DFT results

## trigonal GaBN2 in P3m1, no. 156
GW (G0W0@PBE) results
computed band-gap energy: 4.77 eV

## cubic V6SiAs in Pm-3, no. 200
PET-OMAD-S (machine-learned potential) results
lowest optical-branch frequency at the BZ center (negative for an imaginary mode): 168.9 cm-1

## CaGa2 in R-3m, on the lattice of CaSi2
DFT-PBEsol results
in-plane ρλ product: 8.268 10⁻¹⁶ Ω m²
c-axis resistivity–mean free path product: 17.37 10⁻¹⁶ Ω m²

## monoclinic LaYSi2O7 in C2, no. 5
DFT-PBE results
remark: doubtful
harmonic mean of the directional hole effective masses: 2.485 m0

## H4ScNF4 in I4/mcm
DFT (LDA) results
formation enthalpy: -2.38 eV per atom
measured: H4ScNF4 (phase not stated): formation enthalpy -2163 kJ/mol (298 K)

## Heusler SnFe2Ti in Fm-3m, no. 225
DFT-PBEsol results
lowest optical-branch frequency at the BZ center (negative for an imaginary mode): 236.2 cm-1

## PbCrO3 in Pm-3m
DFT-PBE results
remark: not the ground state
volume: 11.7 Å^3/atom

## Sb2Te3 in R-3m, at 6 GPa
CHGNet 0.3.0+D3(BJ) (machine-learned potential) results
remark: doubtful: it relaxed to a cell whose proportions differ from the given one's by over 8%
lowest optical-branch frequency at the BZ center (negative for an imaginary mode): 30.06 cm-1

## orthorhombic HfF2I2 in Cmmm, no. 65, at 0.5 GPa
PBE+D3(BJ) results
computed minimum direct band gap: 1.588 eV

## GaInAsSb in R3m
PET-MAD-S 1.6 (machine-learned potential) results
lowest optical-branch frequency at the BZ center (negative for an imaginary mode): 47.11 cm-1

## orthorhombic SnZnCdO4 in Pmc2_1, no. 26, at 4 GPa
HSE06@PBE results
computed minimum direct band gap: 2.281 eV

## trigonal BiSbS2 in P3m1, no. 156
PBE+D3(BJ) results
volume: 26.1 Å^3/atom